Simulation summary

LDA run on Al₆GaAs₇ (I4̄m2, No. 119) finished: calculated direct band gap = 1.319 eV
TM run on CuCdCa (P4/nmm, No. 129) (remark: doubtful: it includes the strain energy of another functional's geometry) finished: ΔHf = -0.05 eV per atom
r²SCAN run on YScAl2N4 (R3m), -2.4% biaxial strain in the (10-10) plane finished: cell length a = 3.132 Å, lattice parameter c = 29.71 Å, density = 4.920 g/cm^3, mean NN distance = 2.123 Å, shortest bond length from Al to its first coordination sphere = 2.056 Å, longest Al bond length in the first coordination shell = 2.194 Å
r²SCAN run on InRh₂Ru (Fm3̄m, No. 225) (remark: without LO-TO splitting) finished: highest phonon wavenumber at q = 0 (without LO–TO splitting) = 190 cm-1
PET-OMat-S (machine-learned potential) run on V₃HfB₈ (P6/mmm, No. 191) finished: B0 = 260 GPa
BEEF-vdW run on Ga₂BaTe₄ (Cccm, No. 66) finished: atomic volume = 37.4 Å3/atom
BEEF-vdW run on NbRu3Al2 (Cmmm) finished: atomic volume = 14.5 Å3/atom
SevenNet-0 (machine-learned potential) run on Lu2InGe (Amm2) (remark: without LO-TO splitting) finished: highest phonon wavenumber at q = 0 (without LO–TO splitting) = 164 cm-1
HSE06 run on LaNiO2 (P4/mmm), -2% biaxial strain in the (100) plane (remark: doubtful) finished: elastic strain energy = 10.25 meV per atom, ⟨σ∥⟩ (tension positive) = -6.497 GPa
vdW-DF-cx run on As2SSe2 (R-3m), +1.5% biaxial strain in the (0001) plane finished: atomic volume = 22.3 Å3/atom
HSE06 run on Fe₆BSiGe (P6̄, No. 174) finished: magnetic moment = 1.64 Bohr magnetons per atom
LDA run on CdCs₂O₂ (I4/mmm, No. 139) finished: ΔHf = -1.40 eV per atom
r²SCAN run on Bi₂ScSbS₆ (P1, No. 1), uniaxial strain ε = -1.2% along [001] finished: longest S bond length in the first coordination shell = 3.240 Å, average transverse strain = 0.366 %
HSE06 run on Cu₂Mo (C2/c, No. 15) (remark: doubtful: it includes the strain energy of another functional's geometry) finished: ΔHf = 0.42 eV per atom
PBEsol run on Mg₂Ag₂Sr₃P₄ (P3̄m1, No. 164), +1% isotropic strain within the (101̄0) plane finished: min. optical phonon freq. at Γ (imag. as negative) = 54.65 cm-1
HSE06 run on Hg₃MgS₃Te (Pmn2₁, No. 31) finished: calculated band gap = 1.16 eV
PET-OMat-S (machine-learned potential) run on SnHf₂ (P6₃/mmc, No. 194) finished: isotropic shear modulus μ (Hill approximation) = 48.00 GPa, aggregate Young's modulus Y (VRH) = 126.4 GPa, elastic constant C11 = 187.6 GPa, elastic constant C12 = 106.5 GPa, elastic constant C13 = 50.10 GPa, elastic constant C33 = 246.6 GPa
PET-MAD-S 1.6 (machine-learned potential) run on InAg₂CaS₄ (I4̄2m, No. 121) (remark: without LO-TO splitting) finished: highest phonon wavenumber at q = 0 (without LO–TO splitting) = 317 cm-1
r²SCAN run on MnCu₄Se₄ (I4̄2m, No. 121), at 16 GPa finished: cell length a = 5.237 Å, lattice parameter c = 10.84 Å, density = 6.982 g/cm^3, mean NN distance = 2.304 Å, shortest bond length from Mn to its first coordination sphere = 2.409 Å, longest Mn bond length in the first coordination shell = 2.618 Å
BEEF-vdW run on VTaGe (P4/nmm, No. 129) finished: atomic volume = 15.4 Å3/atom
N12 run on Al₅N₂PAs₂ (R3m, No. 160), at 8 GPa finished: calculated band gap = 0.00 eV
SevenNet-0 (machine-learned potential) run on Pd₂YMg₂ (I4/mmm, No. 139) finished: atomic volume = 20.7 Å3/atom
HSE06 run on PtNiNb (C2/c, No. 15), +4.5% isotropic strain within the (001) plane finished: calculated band gap = 0.00 eV
PBEsol run on Ni₂FeMgC (P4/mmm, No. 123), uniaxial strain ε = -1.5% along [100] finished: near-Fermi-level density of states (DOS, window half-width ≈ 0.2 eV) = 0.484 states/eV per atom, spin polarization ratio near the Fermi energy = -13.73 %, largest local spin magnetic moment μ_spin = 0.339 Bohr magnetons, elastic strain energy = 2.597 meV per atom, longitudinal stress in uniaxial tension (+) or compression (−) = -5.381 GPa
PET-MAD-S 1.6 (machine-learned potential) run on ZrLuPSe (R3m, No. 160) finished: ΔHf = -1.68 eV per atom
HSE06 run on Sb₂Al₂PAs₃ (R3m, No. 160) finished: calculated band gap = 0.00 eV
PBEsol run on AlVTiN (P6̄m2, No. 187) finished: B0 = 177 GPa
r²SCAN run on CdMgTe₂ (R3m, No. 160) finished: ΔHf = -0.81 eV per atom
r²SCAN run on InTi₂C (P6₃/mmc, No. 194), +2.4% isotropic strain within the (101̄0) plane finished: near-Fermi-level density of states (DOS, window half-width ≈ 0.2 eV) = 0.303 states/eV per atom, elastic strain energy = 15.92 meV per atom, ⟨σ∥⟩ (tension positive) = 6.780 GPa
r²SCAN run on CoPdCu2N (P4/mmm), -3% biaxial strain in the (001) plane (remark: doubtful: the cells may be in different spin or electronic states, so their differences needn't come from the stated change) finished: elastic strain energy = 6.067 meV per atom
vdW-DF2 run on WY₂N₄ (Fddd, No. 70), in the La₂WN₄ lattice finished: calculated band gap = 1.24 eV
HISS run on Sn₂S₃Se (Ima2, No. 46) finished: calculated direct band gap = 1.874 eV